Simulation summary

A neutral Te interstitial in MnTe2S6 (C2/m) (27-atom cell) was studied in r²SCAN+rVV10 (remark: doubtful), where its M_tot per cell equals 9 Bohr magnetons.

Within LDA, Sb substituting for Hf in NaLaHf2O6 (Imm2, orthorhombic) (1-in-8 replacement) (remark: doubtful) is found to have a M_tot per cell of 0.113 Bohr magnetons and a largest atomic spin magnetic moment of 0.029 Bohr magnetons.

Within optB86b-vdW, Y substituting for Ba in BaHOI (Pnma, orthorhombic) (1-in-8 replacement) is found to have a M_tot per cell of 0.991 Bohr magnetons.

Within r²SCAN+SOC, O substituting for H (12-fold site) in Ba2H3Br (P-3m1, trigonal) (16.7% O-doped) is found to have a M_tot per cell of 0.956 Bohr magnetons, a largest atomic spin magnetic moment of 0.459 Bohr magnetons and a maximum absolute m_orb over all atomic sites of 0.018 Bohr magnetons.

Within r²SCAN+D3(BJ)-ATM, As substituting for S in Mg2CuGaS4 (I-42m, tetragonal) (1-in-16 replacement) is found to have a M_tot per cell of 1 Bohr magnetons and a largest atomic spin magnetic moment of 0.238 Bohr magnetons.

Si substituting for Bi in Mg2BiPO6 (Cmcm, orthorhombic) (1-in-4 replacement) was studied in r2SCAN, where its M_tot per cell equals 1 Bohr magnetons and its largest atomic spin magnetic moment equals 0.182 Bohr magnetons.

Li substituting for Mn (next to 4 Co and 4 Mn) in Mn2CoAl (F-43m) (1 in 16) was studied in r²SCAN+rVV10, where its M_tot per cell equals 58 Bohr magnetons and its largest atomic spin magnetic moment equals 3.538 Bohr magnetons.

Sc substituting for Zr in MgLa2ZrO6 (P2_1/c, monoclinic) (1-in-4 replacement) was studied in PBEsol, where its M_tot per cell equals 0.958 Bohr magnetons and its largest atomic spin magnetic moment equals 0.075 Bohr magnetons.